Simulation summary

breaking of the silicon–oxygen bond of Si(OH)F₂-OSi(OH)₃, a cluster mimicking SiO₂, by the F⁻ anion with the NH₄⁺ cation in water, 3 further explicit waters, etchant at 1 mol/L, its parts already together, associative path by LC-ωPBE-D3(BJ)/SMD//B3LYP-D4 (remark: this method missed its lab check) => Gibbs free energy of the third intermediate (adduct) relative to the separated reactants at 25 °C 31.4 kJ mol⁻¹, Gibbs free energy of the product complex relative to the separated reactants at 25 °C -10.1 kJ mol⁻¹
NH₂NH on Ir(111) with 1.9 hfac nm⁻² preadsorbed, 1.61 nm² cell, hfac: hexafluoroacetylacetonate by rev-vdW-DF2 => d_min(N–Ir), adsorbate N to surface Ir 2.10 Å, length of the N–H bond in the adsorbed state 1.03 Å, internal N-N bond length of the adsorbate 1.45 Å
diamond-cubic Ge (Fd3̄m, No. 227), Ir_Ge, in its lowest form at each charge by HSE06 (remark: the spin is unsure) => ε(0/-1) − E_VBM at ΔV/V = -1.5% (hydrostatic) 0.522 eV, ε(0/-1) − E_VBM at ΔV/V = +1.5% (hydrostatic) 0.525 eV, defect level (0/-1) above E_v with -2% biaxial strain in the (001) plane, in the energetically preferred orientation 0.351 eV, defect level (0/-1) above E_v with +2% biaxial strain in the (001) plane, in the energetically preferred orientation 0.280 eV, ε(0/-1) − E_VBM for the lowest-energy orientation under [110] uniaxial stress at -1% strain 0.434 eV, ε(0/-1) − E_VBM for the lowest-energy orientation under [110] uniaxial stress at +1% strain 0.426 eV
HfO₂ (Pca2₁, No. 29), Sc_Hf, net spin 2 μB at charge +1 and 1 μB at charge 0 by HISS + one-dimensional multiphonon theory with HSE06 coupling (remark: the same atoms are lower as another defect; near or past the s-wave limit, so it only shows fast capture; such values missed their lab check badly, and real capture can be far faster) => direct MPE hole capture cross section at 300 K (initial charge 0) 2.3e-14 cm²
thermal ALD of ScSi on Sc/Si-terminated ScSi(010) (axes c < a < b) from ScBr₃, then SiHCl₃, then H₂, doses: 10 Pa for 2 s then 100 Pa for 10 s then 100 Pa for 10 s, with 5 s purges by a mean-field microkinetic model on RPBE//rev-vdW-DF2 (worse than guessing on published processes) (remark: this model missed its lab check; depends on steps whose barriers are unknown; the model has no silicide that is richer in Si; some by-products' volatility is assumed; saturation is unsure, as dense layers rebuild the surface; self-limited growth) => net per-cycle Sc growth at 400 °C 0.51 atoms/nm²
F on O's site in amorphous In-Ga-Zn oxide (In:Ga:Zn = 1:4:1), charge +1, as a fluoride ion, with F bonded to Ga at 1.84 Å, Ga at 2.09 Å, Zn at 2.39 Å by r²SCAN (remark: a learned potential made the glass; it settled at another place or with other bonds) => highest local vibrational mode frequency of the defect (harmonic, frozen host) 499 cm⁻¹, Bader charge on that F atom -0.78 e
β-Si₃N₄(0001) with 6.0 NH₂ and 6.0 NH per nm², after adding 2.7 HCl per nm², one impact of a neutral 50 eV Ar atom, incident along the normal, on a line that passes 1.67 Å from Cl 1.9 Å above the top and 1.51 Å from H 0.5 Å above the top, slab at 0 K, depths below the host's highest atom, negative above it by r²SCAN molecular dynamics (remark: one trajectory, not a mean) => increase in potential energy at t = 26.7 fs 2.06 eV, increase in potential energy at t = 31.2 fs 2.14 eV, increase in potential energy at t = 42.1 fs 12.55 eV, increase in potential energy at t = 62.7 fs 27.51 eV, increase in potential energy at t = 146.9 fs 29.18 eV, increase in potential energy at t = 268.5 fs 21.96 eV
RuAl(110) with 4.0 Cl per square nanometre adsorbed on its terrace, etch step *RuCl3 + *Cl → RuCl4(g) (the Ru is an adatom, and takes Cl from the terrace), 1.00 nm² cell by rev-vdW-DF2//r²SCAN+rVV10 (remark: not checked against measurements; a structure isn't fully relaxed; its electronic state is in doubt; r2SCAN+rVV10's magnetism here may be an artefact; the open-shell product is less sure) => overall barrier including desorption (largest rise from any state to a later one) 5.97 eV
ZrC (Fm-3m), Re on Zr's site by r²SCAN (remark: not checked against measurements) => heat of solution of rhenium (references: bulk Re and bulk Zr) 3.23 eV
reaction SiH₃CH₃* → CH₃* + SiH₃* on Si-terminated tetragonal MoSi₂(112) precovered with 8.1 Cl per nm², 1.24 nm² cell by harmonic transition-state theory on rev-vdW-DF2 (remark: this method missed its lab check on clean surfaces' barriers; the surface itself rearranges; the layer has a lower arrangement that the search missed; the layer rearranges into a higher form than its reference, and a lower one may exist; may include a further rebuilding of the surface) => log10 of the forward rate constant in s⁻¹ at 200 °C -15.9, log10 of the forward rate constant in s⁻¹ at 300 °C -11.2, log10 of the forward rate constant in s⁻¹ at 400 °C -7.9
Cu(hfac)2 adsorbed on Al/Cu-terminated η2-CuAl(001) (axes b < c < a), hfac: hexafluoroacetylacetonate by rev-vdW-DF2 => maximum C–C bond distance in the adsorbate 1.55 Å, longest C-F bond length in the adsorbate 1.38 Å
theta-Al₂O₃, Si_Al-Si_Al complex, in its lowest form at each charge by r²SCAN (remark: its two charges lie on unlike sites or axes; not checked against measurements) => transition level ε(2-/0) measured from the VBM 5.46 eV, pressure derivative of the (0/-2) level position above the valence-band maximum 54 meV/GPa, pressure coefficient of E_C − ε(0/-2) -9 meV/GPa
wurtzite AlN, Ti_Al-Zn_Al complex, charge +1, spin 1/2, about Cs symmetry, nucleus: Zn with 4 N at 1.95 to 2.21 Å, part of the defect, 2.21 Å from the atom with the most spin by PBEsol on HSE06 geometries => ⁶⁷Zn electric quadrupole coupling e²qQ/h 40.4 MHz, N↑ − N↓ in the atom's Voronoi cell 0.060 electrons
unpassivated In₀.₅Ga₀.₅As(110) surface, etch step *AsH2 + *AsH → *As + AsH3(g) (AsH3 forming from AsH2 and a neighbouring AsH; once the site has reacted with 3 HBr), 1.46 nm² cell by r²SCAN+rVV10 (remark: not checked against measurements; a higher saddle may lie on the way; the alloy is an ordered stand-in; the initial surface may have a lower form; the product's form varies between like surfaces) => activation energy of the reverse reaction starting from the adsorbed products 0.84 eV
Be-doped rock-salt MgO (8 Be replacing Mg in 16 formula units), one quasi-random cell, stress-free, space group P1, pseudocubic axes a ≤ b ≤ c by LDA (remark: the same calculation in r2SCAN+rVV10 missed its lab check; the rock-salt cell is probably only metastable; the rock-salt cell is far from its ideal form) => soft-mode frequency ω_s in the c direction 186 cm⁻¹, soft-mode fraction of the ionic dielectric constant along a 0.13, relative weight of the soft mode in the phonon part of the permittivity (E ∥ c) 0.14
RuSi (Pm-3m), Rh migration by the vacancy mechanism, on Si's site, paired with a vacancy of Si, rich limits set by the pure elements or spontaneous vacancies, ignoring other compounds by optB86b-vdW on r²SCAN geometries (remark: the same calculation in r2SCAN missed its lab check; an upper bound; diffusion in real samples may be far faster) => diffusion activation energy at the equilibrium vacancy concentration under Ru-rich conditions 1.92 eV, diffusion activation energy at the equilibrium vacancy concentration under Si-rich conditions 2.52 eV
Si-substituted AlAs (F-43m, As-site dopant fraction 6.25%, dopant concentration 1.4×10²¹ cm⁻³), periodic array of neutral dopants, at the undoped r2SCAN lattice, no spin-orbit coupling by r²SCAN (remark: the same calculation in HSE06 missed its lab check; the mass is rough, as the band is strongly mixed) => hole optical mass 0.564 m₀, bare plasma frequency ω_p 1.83 eV
gaseous SiBr2I, name: dibromoiodosilyl radical by G0W0@ωB97X-D3(BJ)//ωB97X-D3(BJ) (remark: not checked against measurements) => IE of occupied level 13, numbered from the top with degenerate levels merged 21.8 eV, IE of occupied level 14, numbered from the top with degenerate levels merged 24.5 eV, IE of occupied level 15, numbered from the top with degenerate levels merged 25.0 eV
bare Ru(0001), band of the rock of CH2 bonded to C and two Ru (mixed with the wag of CH2 bonded to C and two Ru; twist of CH2 bonded to C and two Ru; the highest in wavenumber of 3 such; one mode per cell) at the reacting site after the step Et* → CH2=CH2* + H* (earlier: Et is adsorbed alone), 1.0 nm² cell by PBEsol (remark: such values missed their lab check in r2SCAN+rVV10; the product may have lower forms) => harmonic wavenumber 1102 cm⁻¹
O-deficient site (V_O) with added S close to the a-HfO₂/a-SiO₂ interface, 0.3 Å into the amorphous HfO2 from interface 1 by TASK (remark: one site in one model; one charge is only metastable; the glass itself may hold the carrier; includes a wider rearrangement of the stack; an unsure charge correction; the same calculation in HSE06 missed its lab check) => (+4/+3) charge transition level above the a-HfO₂ VBM -0.14 eV
Si–Br bond-breaking reaction in water between HF and the Si(SiH₃)₃–Br cluster model of halogen-etched Si, 3 further explicit waters, etchant at 1 mol/L, associative path by ωB97M-V/C-PCM//B3LYP-D4 (remark: this method missed its lab check; no saddle was found, so a constrained structure stands in for it) => free energy of the second transition state (Si–Br bond breaking) relative to the isolated reactants at 25 °C 7.2 kJ mol⁻¹
HfZrO4 (Pc), C on O's site next to Sr on Hf's site, an ordered alloy, in its lowest form at each charge by DD-r²SCAN (remark: the supercell may bias an open shell's anisotropy; not checked against measurements) => lowest principal value of the elastic dipole tensor for q = -1, E_F = E_VBM (positive = expansive) 16.9 eV, P_2 (principal elastic dipole components ordered P_1 ≤ P_2 ≤ P_3, positive = expansive), q = -1, E_F = E_VBM 24.1 eV, largest principal value of the elastic dipole tensor in charge state -1 with the Fermi level at the VBM (positive for lattice expansion) 30.0 eV
formation of GaF₂ and GeH₃F from GaF₃ and GeH₃ via gas-phase abstraction by transition-state theory with Eckart tunneling on CCSD(T)//ωB97X-D3(BJ) (remark: this method's rates of abstraction were about tenfold off measurements; overstated, as the saddle lies below the reactants; its basis overbinds saddles with such heavy atoms, so the barrier is probably too low) => log10 of the high-pressure-limit rate constant (cm³ molecule⁻¹ s⁻¹) at 100 °C -13.3, log10 of the high-pressure-limit rate constant (cm³ molecule⁻¹ s⁻¹) at 200 °C -13.2, log10 of the high-pressure-limit rate constant (cm³ molecule⁻¹ s⁻¹) at 300 °C -13.2, log10 of the high-pressure-limit rate constant (cm³ molecule⁻¹ s⁻¹) at 400 °C -13.1
α-quartz SiO₂, As_Si-Zr_Si complex, charge 0, spin 1/2, about C1 symmetry, nucleus: Si with 4 O at 1.61 to 1.63 Å, 3.11 Å from the atom with the most spin by HSE06 (remark: this charge is never the stable one; the isotropic part lacks core polarization) => ²⁹Si Fermi contact term -16.5 MHz, axial component b of the ²⁹Si hyperfine tensor (A∥ = a + 2b) -2.78 MHz
the aqueous conversion of [Sc(C2H5O7P2)(H2O)4] (pentagonal bipyramidal, singlet, ligand bound by 3 phosphoryl O, protonated at alcohol O and phosphoryl O) to [Sc(C2H6O7P2)(OH)(H2O)3] (octahedral, singlet, ligand bound by 2 phosphoryl O, protonated at alcohol O and phosphoryl O ×2), balanced by liquid water; ligand, in any protonation state: 1-hydroxyethane-1,1-diphosphonate by PBE0-D3(BJ)/SMD//B3LYP-D4 with no outer waters (remark: not checked against measurements) => Gibbs energy change under standard-state conditions at 25 °C 3.9 kJ mol⁻¹
neutral complex [Hf(C₇H₃NO₄)(OH)₂(H₂O)₂] in water, pentagonal bipyramidal, singlet, ligand bound by 2 carboxyl O and 1 ring N; ligand, in any protonation state: dipicolinate by B3LYP-D4/C-PCM with 12 explicit outer waters => average Hf–O bond distance for coordinated carboxy groups 2.208 Å, d_av(Hf–N_ring) 2.358 Å, mean bond length ⟨Hf–OH⟩ 2.046 Å, Hf–water bond distance (avg.) 2.228 Å, count of donated hydrogen bonds to outer-sphere water 5, total number of HBs accepted from the outer solvating waters 5
bixbyite In2O3 (Ia-3), As on O's site, charge +3, As relaxed off the site, like an interstitial beside a vacancy, no free-carrier scattering by r²SCAN + T-matrix and Boltzmann transport (remark: this method missed its lab check on dopants that give free carriers; the defect's scattering is probably a little low; rough, as it's largely extrapolated to long waves) => κ_ph (T = 300 K, n_def = 1 × 10²¹ cm⁻³) 3.45 W m⁻¹ K⁻¹
the reaction SiI3* → SiI2* + I* on Ni/Si-terminated NiSi(010) (axes b < a < c) by harmonic transition-state theory on optB88-vdW//rev-vdW-DF2 (remark: the same calculation in rev-vdW-DF2 missed its lab check on barriers) => common logarithm of the rate constant of the back reaction in s⁻¹ per site, at 300 °C and unit coverages 5.3
C vacancy near the interface of a SiO₂ layer on 4H-SiC(112̄0), 0.8 Å into the 4H-SiC from interface 2, at a site bonded to 1 O + 3 Si by r²SCAN (remark: one site in one model; one charge is only metastable; the defect moves or rebonds away from this site; includes a wider rearrangement of the stack; the same calculation in HSE06 missed its lab check) => Fermi level above the 4H-SiC VBM at which charge states 0 and -2 have equal formation energy 3.28 eV
Cl at the Σ5 (210)[001] symmetric tilt grain boundary in bcc W, substituting on the most compressed W site, one solute atom per 0.90 nm² by r²SCAN (remark: this method missed its lab check) => energy change on moving the solute from a substitutional site in bulk W to the segregation site -1.47 eV
initially bare α-MoO3(010), after adsorbing 5.4 HBr per nm², 1.29 nm² cell by rev-vdW-DF2//r²SCAN+rVV10 (remark: a rebuilt layer, which a real surface needn't reach; the slab may be too thin) => vacuum-level shift ΔE_vac from the unmodified surface, with the slab-interior potential as reference -0.60 eV
O-site C with added H close to the a-HfO₂/a-InGaZn₄O₇ interface, 0.2 Å into the amorphous HfO2 from interface 1 by HSE06 (remark: one site in one model; the passivant doesn't stay bonded at the defect; this method missed its lab check) => isotropic C1̄3 hyperfine coupling of the atom with the most spin at charge state +4 107.7 MHz